compound & space group & system & theory & result \\
\hline
ZrTi6Sn4 & R-3m & -1% biaxial strain in the (0001) plane & PBEsol & average DOS within approximately ±0.4 eV of the Fermi level 1.017 states/eV per atom; E(ε) − E(0) 3.251 meV atom⁻¹; avg. in-plane stress (+ = tension) -2.676 GPa \\
TiNbRh$_6$Tl$_4$ & Cmmm & - & PBEsol & average DOS within approximately ±0.4 eV of the Fermi level 0.677 states/eV per atom; Voigt–Reuss–Hill shear modulus 30.84 GPa; polycrystalline Young's modulus (Hill) 86.64 GPa; Poisson's ratio (Voigt–Reuss–Hill average) 0.405; polycrystalline longitudinal sound velocity 3.851 km s⁻¹; aggregate shear-wave velocity V$_S$ 1.540 km s⁻¹ \\